Compound; Symmetry; System; Functional; Remark; Result
beta-silicon carbide; -; vacancy-hydrogen pair (Va(Si)–H(i)), minimum-energy configuration at every charge state; DFT-HSE06; "the spin is unsure; not checked against measurements"; "lowest principal elastic dipole moment at charge -1 and E_F = E_v (positive sign: defect expands the lattice) 3.1 eV; middle principal elastic dipole moment at charge -1, Fermi level at VBM (sign convention: positive expands the crystal) 3.1 eV; P_max(q = -1, E_F = E_VBM), largest eigenvalue of the elastic dipole tensor (positive = expansion) 7.0 eV"
zinc-blende gallium arsenide; -; sulfur-silicon pair (S(As)–Si(As)), minimum-energy configuration at every charge state; DFT-HSE06; -; "P_min (q = 0), lowest principal value of the elastic dipole tensor P_ij (P > 0 for expansion) -1.9 eV; middle principal value of the elastic dipole tensor P_ij at q = 0 (positive = expands the crystal) -1.8 eV; elastic dipole tensor, max. principal value (q = 0, > 0 for expansion) -1.4 eV"
monoclinic hafnia; P21/c; scandium-tungsten pair (Sc(Hf)–W(Hf)), minimum-energy configuration at every charge state; DFT-r2SCAN; not checked against measurements; "lowest principal elastic dipole moment at charge +1 and E_F = E_v (positive sign: defect expands the lattice) -10.2 eV; middle principal elastic dipole moment at charge +1, Fermi level at VBM (sign convention: positive expands the crystal) -6.9 eV; P_max(q = +1, E_F = E_VBM), largest eigenvalue of the elastic dipole tensor (positive = expansion) -4.6 eV"
alpha-Al2O3; R-3c; Zn on Al's site next to a vacancy of O, in its lowest form at each charge; DFT-HSE06; not checked against measurements; "lowest principal elastic dipole moment at charge -1 and E_F = E_v (positive sign: defect expands the lattice) 0.1 eV; middle principal elastic dipole moment at charge -1, Fermi level at VBM (sign convention: positive expands the crystal) 4.6 eV; P_max(q = -1, E_F = E_VBM), largest eigenvalue of the elastic dipole tensor (positive = expansion) 10.3 eV"
monoclinic zirconium dioxide; -; chlorine-scandium pair (Cl(O)–Sc(Zr)), minimum-energy configuration at every charge state; DFT-HSE06; not checked against measurements; "lowest principal elastic dipole moment at charge +2 and E_F = E_v (positive sign: defect expands the lattice) 6.4 eV; middle principal elastic dipole moment at charge +2, Fermi level at VBM (sign convention: positive expands the crystal) 8.3 eV; P_max(q = +2, E_F = E_VBM), largest eigenvalue of the elastic dipole tensor (positive = expansion) 13.6 eV"
HZO; Pc; lanthanum-tantalum pair (La(Hf)–Ta(Hf)), chemically ordered alloy, most stable configuration at every charge state; DD-r2SCAN; "the supercell may bias an open shell's anisotropy; not checked against measurements"; "lowest principal elastic dipole moment at charge -1 and E_F = E_v (positive sign: defect expands the lattice) 14.1 eV; middle principal elastic dipole moment at charge -1, Fermi level at VBM (sign convention: positive expands the crystal) 19.5 eV; P_max(q = -1, E_F = E_VBM), largest eigenvalue of the elastic dipole tensor (positive = expansion) 24.4 eV"
wurtzite gallium nitride; -; scandium-vacancy pair (Sc(Ga)–Va(Ga)), minimum-energy configuration at every charge state; DD-r2SCAN; "the spin is unsure; not checked against measurements"; "P_min (q = 0), lowest principal value of the elastic dipole tensor P_ij (P > 0 for expansion) 8.1 eV; middle principal value of the elastic dipole tensor P_ij at q = 0 (positive = expands the crystal) 13.6 eV; elastic dipole tensor, max. principal value (q = 0, > 0 for expansion) 13.7 eV"
zinc-blende indium phosphide; F-43m; nitrogen-vacancy pair (N(P)–Va(P)), minimum-energy configuration at every charge state; DFT-r2SCAN; -; "lowest principal elastic dipole moment at charge -1 and E_F = E_v (positive sign: defect expands the lattice) -24.8 eV; middle principal elastic dipole moment at charge -1, Fermi level at VBM (sign convention: positive expands the crystal) -23.7 eV; P_max(q = -1, E_F = E_VBM), largest eigenvalue of the elastic dipole tensor (positive = expansion) -13.0 eV"
hafnium silicate; I41/amd; nitrogen-yttrium pair (N(O)–Y(Hf)), minimum-energy configuration at every charge state; DFT-HSE06; "the pair may not be bound; not checked against measurements"; "lowest principal elastic dipole moment at charge -2 and E_F = E_v (positive sign: defect expands the lattice) 17.3 eV; middle principal elastic dipole moment at charge -2, Fermi level at VBM (sign convention: positive expands the crystal) 17.6 eV; P_max(q = -2, E_F = E_VBM), largest eigenvalue of the elastic dipole tensor (positive = expansion) 23.1 eV"
cubic yttria; Ia-3; substitutional iron on the yttrium site, minimum-energy configuration at every charge state; DFT-r2SCAN; "the supercell may bias an open shell's anisotropy; not checked against measurements"; "lowest principal elastic dipole moment at charge -1 and E_F = E_v (positive sign: defect expands the lattice) -6.3 eV; middle principal elastic dipole moment at charge -1, Fermi level at VBM (sign convention: positive expands the crystal) -4.9 eV; P_max(q = -1, E_F = E_VBM), largest eigenvalue of the elastic dipole tensor (positive = expansion) -3.2 eV"
silicon-I; -; tin-tellurium pair (Sn(Si)–Te(Si)), minimum-energy configuration at every charge state; DD-r2SCAN; -; "P_min (q = 0), lowest principal value of the elastic dipole tensor P_ij (P > 0 for expansion) 8.4 eV; middle principal value of the elastic dipole tensor P_ij at q = 0 (positive = expands the crystal) 15.9 eV; elastic dipole tensor, max. principal value (q = 0, > 0 for expansion) 15.9 eV"
MgO; Fm-3m; B on Mg's site next to Ti on Mg's site, in its lowest form at each charge; DD-r2SCAN; not checked against measurements; "lowest principal elastic dipole moment at charge +3 and E_F = E_v (positive sign: defect expands the lattice) 3.2 eV; middle principal elastic dipole moment at charge +3, Fermi level at VBM (sign convention: positive expands the crystal) 5.7 eV; P_max(q = +3, E_F = E_VBM), largest eigenvalue of the elastic dipole tensor (positive = expansion) 11.8 eV"